Calculated properties

amorphous SiO2 with 4.1 OH per nm², reaction O-[C3H9Si]* + Mo(NMe2)4 → O-Mo(NMe2)3* + [C3H9Si]NMe2 (Mo(NMe2)4 = tetrakis(dimethylamido)molybdenum) at a full inhibitor layer of (dimethylamino)trimethylsilane (bound by SiMe3(NMe2) + H* → SiC3H9* + C2H7N; 2.8 per nm²), less one molecule per cell,, 1.45 nm² cell, gas at 10 Pa | transition-state theory on r2SCAN+rVV10 (remark: not checked against measurements; from a constrained structure, not a true saddle; one patch of a glass that a learned potential made; the slab has a lower form; with estimated vibrations) | log10 of the prefactor of the reaction from the adsorbed state in s⁻¹ at 250 °C: 9.9 | log10 of the rate constant from the adsorbed state in s⁻¹ at 250 °C: -11.5
clean ruthenium (0001) surface, reaction [C2F3O2]* + HfCl4 → Cl* + [C2F3O2]HfCl3* at a full inhibitor layer of CF3COOH (bound by CF3COOH → C2O2F3* + ½ H2; 6.3 per nm²), less one molecule per cell,, lateral cell area 1.57 nm², under 10 Pa of gas | transition-state theory on r2SCAN+rVV10 (remark: not checked against measurements; from a constrained structure, not a true saddle; the top may be a constrained point on the way into the layer; with estimated vibrations) | log10 of the prefactor of the reaction from the adsorbed state in s⁻¹ at 250 °C: 12.6 | log10 of the rate constant from the adsorbed state in s⁻¹ at 250 °C: 0.9
amorphous HfO2 with 6.7 OH per 100 Å² of surface, reaction O-H* + Hf(MeCp)2Me(OMe) → O-Hf(MeCp)2(OMe)* + CH4 (Hf(MeCp)2Me(OMe) = methoxo(methyl)bis(methylcyclopentadienyl)hafnium) at a full inhibitor layer of butylphosphonic acid (bound by BuPO3H2 + OH* → PC4H10O3* + H2O; 3.3 per nm²), lateral cell area 1.19 nm², under 10 Pa of gas | transition-state theory on r2SCAN+rVV10 (remark: not checked against measurements; a spectator ligand has slipped on or left its metal; an unconfirmed saddle; one patch of a glass that a learned potential made; with estimated vibrations) | log10 of the prefactor of the reaction from the adsorbed state in s⁻¹ at 250 °C: 10.1 | log10 of the rate constant from the adsorbed state in s⁻¹ at 250 °C: -14.0
clean copper (111) surface, reaction Ru(EtCp)2 → Ru(EtCp)* + EtCp* (Ru(EtCp)2 = bis(ethylcyclopentadienyl)ruthenium) at a full inhibitor layer of aniline (bound by aniline → C6H6N* + ½ H2; 5.4 per nm²), less one molecule per cell,, lateral cell area 1.48 nm², under 10 Pa of gas | transition-state theory on r2SCAN+rVV10 (remark: not checked against measurements; a surface atom is drawn up, over an unknown barrier; from a constrained structure, not a true saddle; the top may be a constrained point on the way into the layer; with estimated vibrations) | log10 of the prefactor of the reaction from the adsorbed state in s⁻¹ at 250 °C: 13.9 | log10 of the rate constant from the adsorbed state in s⁻¹ at 250 °C: -36.4
amorphous Al2O3 with 7.2 OH per 100 Å² of surface, reaction MoCl5 → MoCl4* + Cl* at a full inhibitor layer of dichlorodimethylsilane (bound by SiMe2Cl2 + H* → SiC2H6Cl* + HCl; 3.6 per nm²), lateral cell area 1.11 nm², under 10 Pa of gas | transition-state theory on r2SCAN+rVV10 (remark: not checked against measurements; a surface atom is drawn up, over an unknown barrier; an inhibitor lifts off the surface, over an unknown barrier; from a constrained structure, not a true saddle; includes a rearrangement of the surface; one patch of a glass that a learned potential made; other bonds change too; the slab has a lower form; the top may be a constrained point on the way into the layer; with estimated vibrations) | log10 of the prefactor of the reaction from the adsorbed state in s⁻¹ at 400 °C: 10.3 | log10 of the rate constant from the adsorbed state in s⁻¹ at 400 °C: -16.2
NH2/NH-terminated amorphous Si3N4 (4.3 NH2/nm², 4.3 NH/nm²), reaction [C6H4N3]* + Ru(tmm)(CO)3 → [C6H4N3]Ru(tmm)(CO)2* + CO (Ru(tmm)(CO)3 = tricarbonyl(trimethylenemethane)ruthenium) at a full inhibitor layer of benzotriazole (bound by benzotriazole + NH2* → C6H4N3* + NH3; 3.4 per nm²), less one molecule per cell,, lateral cell area 1.16 nm², under 10 Pa of gas | transition-state theory on r2SCAN+rVV10 (remark: not checked against measurements; from a constrained structure, not a true saddle; its edge-sharing tetrahedra may be unusually reactive; one patch of a glass that a learned potential made; the slab has a lower form; with estimated vibrations) | log10 of the prefactor of the reaction from the adsorbed state in s⁻¹ at 250 °C: 13.5 | log10 of the rate constant from the adsorbed state in s⁻¹ at 250 °C: -5.6
bare W(110), reaction [C6H13S]* + HfCp(NMe2)3 → NMe2* + [C6H13S]Hf(C5H5)(NMe2)2 (HfCp(NMe2)3 = (cyclopentadienyl)tris(dimethylamido)hafnium) at a full inhibitor layer of hexanethiol (bound by HexSH → C6H13S* + ½ H2; 6.1 per nm²), 1.48 nm² cell, gas at 10 Pa | transition-state theory on r2SCAN+rVV10 (remark: not checked against measurements; from a constrained structure, not a true saddle; with estimated vibrations) | log10 of the prefactor of the reaction from the adsorbed state in s⁻¹ at 250 °C: 8.2 | log10 of the rate constant from the adsorbed state in s⁻¹ at 250 °C: -125.4
bare TiN(100), reaction [C4H9S]* + Mo(C6H6)2 → [C4H9S]Mo(C6H6)* + C6H6 at a full inhibitor layer of butanethiol (bound by BuSH → C4H9S* + ½ H2; 5.6 per nm²), less one molecule per cell,, 1.78 nm² cell, gas at 10 Pa | transition-state theory on r2SCAN+rVV10 (remark: not checked against measurements; from a constrained structure, not a true saddle; the reference layer relaxed to a lower form; with estimated vibrations) | log10 of the prefactor of the reaction from the adsorbed state in s⁻¹ at 250 °C: 12.2 | log10 of the rate constant from the adsorbed state in s⁻¹ at 250 °C: -20.5